formula	space group	functional	remark	magnetic moment [μB per atom]
Ca6Si2O	P21/c	r2SCAN	-	0.00
BaSr4O5	R-3m	r²SCAN+U	-	0.00
FeNbTe2	P21/c	r²SCAN+rVV10	the magnetic order is undecided	0.50
CuNi7S16	P-1	HSEsol	the magnetic order is undecided	0.04
FeCd3Zn4Sn8Sb16	I-4	r²SCAN+rVV10	-	0.00
CuRuO4	Pnc2	r²SCAN+rVV10	-	0.00
NbTe3	Cmcm	r²SCAN+rVV10	-	0.00
Y5Al2Te2	Cmce	r²SCAN+rVV10	-	0.33
Zr4MnCu	P4/mcc	r2SCAN	-	0.00
Chevrel phase LiMo6S8	-	r2SCAN	-	0.00
Ag16Zn8SbSi7O32	P1	r²SCANh	-	0.00
La10Bi8O27	P1	HSE06	-	0.00
TbPdIn	P-62m	r2SCAN	4f moments left out	0.00
LaPt5Ge3	Cmcm	PBEsol	-	0.00
NaCu3O2	Ibam	HSE06	-	0.00
Sc16Cu32AgGa15	Im-3m	r2SCAN	-	0.00